First-principles data

## Ba2Sr4Ca5 [C2/m]
DFT-r2SCAN results
nearest neighbours (Ca–Ca): 3.76 Å
nearest neighbours (Sr–Ca): 3.96 Å
nearest neighbours (Ba–Ca): 3.97 Å
nearest neighbours (Sr–Sr): 3.98 Å

## zircon-type TmVO4
DFT-r2SCAN results
nearest neighbours (V–O): 1.70 Å
nearest neighbours (Tm–O): 2.25 Å